Within vdW-DF-cx, HgZn5S4Te2 (R3) is found to have a cell volume per atom of 23.1 A^3/atom.